Computed values

| Compound | Case | Method | Remark | Result |
|---|---|---|---|---|
| gaseous MnI(CO)5⁺ | doublet, cation of: pentacarbonyliodomanganese | ωB97X-D3(BJ) | - | zero-point vibrational energy 1.168 eV |
| a single Ta adatom on Ti(0001) | unreacted with the surface | RPBE | the same calculation in r2SCAN+rVV10 missed its lab check; the slab's magnetism may be an artefact | E_bind vs. free atom (> 0 if bound) 5.52 eV |
| the gas-phase reaction SrF2 → SrF + F | - | r2SCAN-D4//PBE0-D3(BJ) | not checked against measurements | bond dissociation enthalpy (BDE) at 298 K 571.2 kJ/mol |
| amorphous In-Zn oxide (In:Zn = 2:1) | O atom (bonded to 3 In and 1 Zn; 2.89 Å from the defect) at interstitial H (charge -1; as H on metal; nearest metals In at 1.9 Å, In at 2.1 Å, In at 3.6 Å, In at 3.7 Å and In at 3.8 Å) | HSE06 on r2SCAN geometries | such values missed their lab check; a learned potential made the glass; usually not the lowest form at this charge; the sign means little, as η is near 1 | ¹⁷O quadrupolar coupling constant C_Q -2.96 MHz |
| the reaction Al(dmap)(CH3)* → Al(CH3)* + dmap* on Cu(111) | dmap: 1-dimethylamino-2-propoxide | RPBE//rev-vdW-DF2 | the saddle has no imaginary mode on a rigid slab; DFT didn't follow the whole path | forward activation barrier from the adsorbed reactant 1.95 eV |
| Ga₂O₃ in the amorphous state | Ga atom (bonded to 4 O; 3.48 Å from the defect) at interstitial H (charge -1; as a hydroxyl; nearest metals Ga at 2.5 Å, Ga at 2.5 Å, Ga at 2.6 Å, Ga at 2.7 Å and Ga at 2.7 Å) | HSE06 on r2SCAN geometries | such values missed their lab check; a learned potential made the glass; metals trap two of the electrons, and in HSE06 such forms are almost never as stable as charge +1; includes a lasting rearrangement of the glass | ⁷¹Ga quadrupole coupling constant (C_Q) -24.1 MHz |
| the reaction Al(CH3CH(CH2)CH3)I* → AlI* + CH3CH(CH2)CH3* on Al-terminated θ-CuAl2(001) | - | r2SCAN+rVV10//rev-vdW-DF2 | the same calculation in rev-vdW-DF2 missed its lab check | forward activation barrier from the adsorbed reactant 0.68 eV |
| gas-phase ion-pair formation e⁻ + Zr(OtBu)2 → Zr(OtBu)⁺ + OtBu⁻ + e⁻ | - | r2SCAN-D4//ωB97X-D3(BJ) | not checked against measurements | 0 K thermochemical threshold energy 8.85 eV |
| gaseous Sn(NHMe)(NEtMe)⁻ | doublet, anion of: (ethylmethylamido)(methylamido)tin | ωB97X-D3(BJ) | - | q_Hirshfeld(Sn) -0.18 e; Hirshfeld charge on the methylamido ligand -0.37 e; Hirshfeld charge of the ethylmethylamido group -0.45 e; Hirshfeld atomic spin population of tin 0.82; Hirshfeld spin population on the methylamido ligand 0.08; NEtMe spin population (Hirshfeld) 0.10 |
| monoclinic zirconia | C(O)-v(O) complex, charge 0, on the O site with 3 Zr at 2.05 to 2.16 Å and the O site with 4 Zr at 2.15 to 2.27 Å, atom: Zr with 5 O at 2.07 to 2.32 Å and 1 C at 2.09 Å, 2.1 Å from the defect | r2SCAN meta-GGA | - | Zr Bader charge q (ground state) 2.44 e; Δq_Bader(Zr) relative to the pristine bulk -0.22 e |
| SiO₂/relaxed Si₀.₇₅Ge₀.₂₅(001) | Si atom (bonded to 3 O at 1.61 to 1.63 Å and 1 Ge at 2.40 Å; 0.8 Å into the amorphous SiO2 from the interface) in a stack | HSE06 hybrid DFT | one small model of the interface; the alloy is an ordered stand-in | ground-state IAO charge of Si 1.49 e |
| gas-phase reaction WF(OH)5 → W(OH)5 + F | - | a collision-limit estimate on CCSD(T)//PBE0-D3(BJ) | not checked against measurements | log10 of an upper bound on the high-pressure rate constant in s⁻¹ at 200 °C -30.0; log10 of an upper bound on the high-pressure rate constant in s⁻¹ at 300 °C -21.8; log10 of an upper bound on the high-pressure rate constant in s⁻¹ at 400 °C -16.0 |
| hydroxylated monoclinic HfO2(-111), with 2.3 terminal OH and 2.3 bridging OH per nm² | surface Hf atom (bonded to 6 O, and to O of the adsorbate; 1.8 Å below the adsorbate-free surface's top heavy atom) beside intact adsorbed BuOH, coverage 0.76 per nm² | r2SCAN ΔSCF on r2SCAN+rVV10 geometries | its lab check passed, but had no case like this; its calibration, in a metal, may not carry over; less sure for a transition metal in a compound | Hf 4f7/2 XPS binding energy referred to the vacuum level of the surface before adsorption and calibrated to a single measured peak 21.47 eV |
| gaseous triethoxyarsine (As(OEt)3) | C atom (bonded to 2 H, O and C; one of 3 alike), molecule in vacuo | r2SCAN ΔSCF on r2SCAN+rVV10 geometries | its lab check passed, but lacked some of these elements | binding energy Eb of the carbon 1s level with respect to the vacuum level on a scale anchored to one measured peak 291.98 eV; C 1s binding energy shift relative to C bonded to 4 H in gas-phase CH₄ 1.14 eV; ΔBE_initial(C 1s) vs. C bonded to 4 H in CH₄(g) 1.95 eV; final-state term of ΔBE(C 1s) vs. gas-phase CH₄ (reference C bonded to 4 H) -0.81 eV |
| a bilayer of WSSe (Se-W-S from the bottom) on WSSe (S-W-Se from the bottom) midway between AbA BcB and AbA CaC stacking | sites lettered from the bottom, anions in capitals, doped by two symmetric gates, carriers at 300 K, atoms held fixed | DFT-LDA | not checked against measurements | electronic free energy relative to AbA BcB stacking at an electron density of 3×10¹³ cm⁻² 15.77 meV per unit cell |
| silanol-terminated α-quartz SiO₂(0001) slab (geminal SiOH: 9.7 nm⁻²) | Al atom (bonded to 3 Cl, and to O of the surface) of intact adsorbed AlCl3, surface concentration Γ = 0.70 nm⁻² | r2SCAN ΔSCF on r2SCAN+rVV10 geometries | its lab check passed, but had no case like this; its calibration, in a metal, may not carry over | Al 2p3/2 XPS binding energy referred to the vacuum level of the surface before adsorption and calibrated to a single measured peak 80.85 eV |
| clean (0001) surface of ruthenium | reaction [C2H5O]* + Hf(NMe2)4 → NMe2* + [C2H5O]Hf(NMe2)3 (Hf(NMe2)4 = tetrakis(dimethylamido)hafnium) at a full inhibitor layer of ethanol (bound by EtOH → C2H5O* + ½ H2; 5.7 per nm²), less one molecule per cell,, surface cell area 1.57 nm², p = 10 Pa | transition-state theory on optB88-vdW//r2SCAN+rVV10 | not checked against measurements; from a constrained structure, not a true saddle; the top may be a constrained point on the way into the layer; with estimated vibrations | lg(k/s⁻¹) for the reaction starting from the adsorbed state, 250 °C -1.3 |
| adsorption of Cl₂ on Ta-terminated θ-TaN(0001) (bare) | coverage 1.12 per nm², reacted: split into 2 × Cl (on Ta), 1 Cl-Cl bond opened | rev-vdW-DF2 | the same calculation in r2SCAN+rVV10 missed its lab check; the surface is metastable, as it has a lower form | adsorption energy with surface reaction, referenced to the gas-phase molecule (exothermic negative) -7.16 eV |
| gas-to-solid reaction forming one TaSi₂(s) from TaI₅(g) and 13/4 SiH₂Cl₂(g), with 5/4 SiI₄(g) and 13/2 HCl(g) as by-products | - | CCSD(T) with measured sublimation enthalpies and rev-vdW-DF2's formation energy of the solid | - | ΔH(298 K) of reaction 2.97 eV |
| B(OH)₂ + F⁻ channel of DEA to gaseous BF(OH)₂ | - | ωB97M-V//ωB97X-D3(BJ) | not checked against measurements | 0 K thermochemical threshold energy 3.93 eV |
| neutral loss of Sb(OH)₂ from rearranged gaseous SbO(OH)₂⁺ yielding O⁺ | - | ωB97M-V//ωB97X-D3(BJ) | not checked against measurements | energy change on dissociation at 0 K 7.84 eV |
| (21-32) twin grain boundary in hcp rhenium | - | r2SCAN meta-GGA | this method missed its lab check | γGB 1.503 J m-2; excess volume per area, ΔV/A 0.21 Å |
| gas-phase dissociation Zr(OMe)2⁺ → Zr(OMe) + OCH3⁺ (rearranged) | - | ωB97M-V//ωB97X-D3(BJ) | not checked against measurements | energy change on dissociation at 0 K 6.25 eV |
| TiN(111), with a full layer of O in the places of the next N, and H on one O in three | reaction O-H* + Mo(cht)(CO)3 → O-Mo(CO)3(cht·H)* (Mo(cht)(CO)3 = tricarbonyl(cycloheptatriene)molybdenum), 0.93 nm² cell | rev-vdW-DF2//r2SCAN+rVV10 | r2SCAN+rVV10 missed its lab check on barriers; a higher saddle may lie on the way; a lower path may exist; crowded by its periodic images | activation barrier from the adsorbed state 1.45 eV; transition-state level, with the zero of energy at the separated reactants 0.62 eV |